Within r²SCAN+U, Na2ThPuF8 in I-4m2 is found to have a net magnetization of 0.50 μB/atom. Within r2SCAN, GaZn2Pt9 in #123 is found to have a mean atomic volume of 14.8 Å³ per atom. Within r2SCAN, Pd5ScP in #123 is found to have a plasma frequency of 3.19 eV, an rms electron group velocity at EF of 4.90 ×10⁵ m/s, a product of resistivity and mean free path of 27.5 ×10⁻¹⁶ Ω m², a minimum plasma frequency of 3.02 eV, a highest plasma frequency ωp in any direction of 3.52 eV and a ρ0λ along the best axis of 26.3 ×10⁻¹⁶ Ω m². HfSeS in #12 was studied in r²SCAN+rVV10, where its mean Hf Bader volume equals 12.5 Å³, its mean Se Bader volume equals 31.8 Å³ and its mean S Bader volume equals 29.4 Å³. V5TiC3 in #12 was studied in r2SCAN, where its CIE L* equals 79, its color coordinate a* equals -1, its colour coordinate b* equals 2 and its C*ab equals 2. Within r2SCAN, Al4AgRhY2 in #38 is found to have a PDOS(EF) of yttrium 4d orbitals per eV per atom of Y of 0.69, a PDOS(EF) of rhodium 4d orbitals per eV per atom of Rh of 0.31, a PDOS(EF) of silver 4d orbitals per eV per atom of Ag of 0.045 and a PDOS(EF) of aluminum 3p orbitals per eV per atom of Al of 0.30. C6H7O2P in #33 was studied in r²SCAN+rVV10, where its mh* (∥ b) equals 1.6 m_e and its a-axis hole mass mh,a equals 11 m_e. Within r2SCAN, SnIn4Ca5 in #123 is found to have a second-order elastic constant C11 of 51.6 GPa, a second-order elastic constant C12 of 30.4 GPa, a second-order elastic constant C13 of 32.9 GPa, a second-order elastic constant C33 of 49.4 GPa, a second-order elastic constant C44 of 36.9 GPa and a second-order elastic constant C66 of 37.8 GPa. CoTe2 in P-3m1 was studied in r²SCAN+rVV10, where its plasma frequency equals 4.62 eV, its rms electron group velocity at EF equals 6.44 ×10⁵ m/s, its product of resistivity and mean free path equals 15.2 ×10⁻¹⁶ Ω m², its minimum plasma frequency equals 3.40 eV, its highest plasma frequency ωp in any direction equals 5.13 eV and its ρ0λ along the best axis equals 12.2 ×10⁻¹⁶ Ω m². Within r2SCAN, Mn2La3Si2N3 in #139 is found to have a DOS at EF of 0.18 per eV per atom. Within r²SCAN+U+rVV10, Cs2CrBr2Cl2 in Cmce is found to have a mean atomic volume of 33.3 Å³ per atom. Within HSE06, Ca3Ti2Si3O12 in Ia-3d is found to have a computed minimum direct band gap of 3.12 eV.